LC-ωPBE-D3(BJ)/SMD//B3LYP-D4 with no outer waters and a literature proton hydration energy gives the reaction [In(C2H3O2)(H2O)5]²⁺ ⇌ [In(C2H3O2)(OH)(H2O)4]⁺ + H⁺ in aqueous solution (ligand, in any protonation state: acetate) (remark: the same calculation in ωB97M-V/SMD missed its lab check; the method's mean absolute error on like measurements is 4.1 log units) an acidity constant pK_a at 25 °C of 2.9.
scalar-relativistic r²SCAN predicts that a single gas-phase pair of neutral Ga and Y atoms (for the lowest state found, signed by the polarity of the yttrium end) has a dipole moment with the atoms 0.7 Å apart of 3.77 D, a dipole moment with the atoms 0.8 Å apart of 4.09 D, a dipole moment with the atoms 0.9 Å apart of 4.39 D, a dipole moment with the atoms 1 Å apart of 6.41 D, a dipole moment with the atoms 1.1 Å apart of 6.51 D and a dipole moment with the atoms 1.2 Å apart of 6.56 D.
r²SCAN+rVV10 predicts that the band of the Si-C stretch of CH3 bonded to Si (mixed with the wag of SiH2 bonded to C and Ge; one mode per cell) at the reacting site after the step SiH3CH3(g) → SiH2CH3* + H* (at the two atoms of one dimer (bare Si and bare Ge)) on silicon (001) (clean, 2x1 reconstruction) (simulation cell of 2.4 nm²) (remark: the product may have lower forms) has a harmonic normal-mode frequency of 709 1/cm and a harmonic vibrational frequency upon H-to-D isotopic substitution of 631 1/cm.
optB88-vdW//rev-vdW-DF2 gives the reaction acac* → CH3C(O)CHC(CH2)O* + H* on Al/Sc-terminated Al3Sc(111) (acac: acetylacetonate) (remark: the same calculation in rev-vdW-DF2 missed its lab check) an Ea from the adsorbed reactant of 0.81 eV.
transition-state theory on r²SCAN+rVV10 predicts that the reaction C3H9OSi* + H* → C3H10OSi at a full inhibitor layer of chlorotrimethylsilane (bound by SiMe3Cl + H* → SiC3H9* + HCl; 2.5 per nm²) on a-HfO2 (6.7 OH/nm²) (supercell area of 1.19 nm²) (remark: this method missed its lab check on layers' densities and losses; one patch of a glass that a learned potential made) has an Arrhenius activation energy for the forward reaction (250 °C) of 0.71 eV, a logarithmic forward prefactor log10(νf/s⁻¹) at 250 °C of 12.4, a base-10 logarithm of the forward rate constant in s⁻¹ at 250 °C of 5.6, an Arrhenius-form activation energy for release of the gaseous product from the surface at 250 °C of 1.41 eV, a log10 of the pre-exponential factor for product desorption in s⁻¹ at 250 °C of 18.4 and a decadic logarithm of the rate constant for release of the gaseous product from the surface in s⁻¹ at 250 °C of 4.9.
r2SCAN gives Si-doped antipolar orthorhombic Pbca HfO2 with 6.25% of the cation sites occupied by Si (film constrained in plane to the (001) net of the polar phase, biaxially strained by +2%, own lowest-energy orientation, alloy modeled by one Hf30Si2O64 SQS) (remark: not checked against measurements) a shortest pseudocubic lattice parameter of 4.920 Å, a median of the three pseudocubic lattice parameters of 5.097 Å and a maximum pseudocubic lattice parameter of 5.404 Å.
HSE06+rVV10 on r²SCAN+rVV10 geometries predicts that single Pd atom on freestanding 1T-PtSe2 monolayer with two Se vacancies at nearest sites on opposite faces (remark: not checked against measurements; leaving the opening costs more) has a through-sheet diffusion barrier from where the atom lands of 1.99 eV.
r2SCAN predicts that the Σ15 (5-12)[11-2] symmetric tilt grain boundary in bcc Fe (remark: r2SCAN probably overstates its magnetism) has a nearest-neighbour Fe–Fe distance of 2.38 Å.